Computed values

| formula | symmetry | theory | average volume per atom [Å3/atom] |
|---|---|---|---|
| tantalum niobium boride TaNbB2 | P4/mmm | DFT-r2SCAN | 12.1 |
| C1 Sc6 Si2 | Fm-3m | PET-MAD-S 1.6 (machine-learned potential) | 18.4 |
| Co2Ni intermetallic | I41/amd | EAM (force field) | 11.1 |
| Ta2MoPt intermetallic | P4/mmm | HSEsol | 16.3 |
| F3 H3 In1 N1 | Aem2 | DFT-PBEsol | 10.9 |
| NbCo4Al5 intermetallic | P4/mmm | DFT-r2SCAN | 12.3 |
| TaNi6Al | P4/mmm | DFT-PBEsol | 11.4 |
| ScZrIrAg | F-43m | DFT-r2SCAN | 18.4 |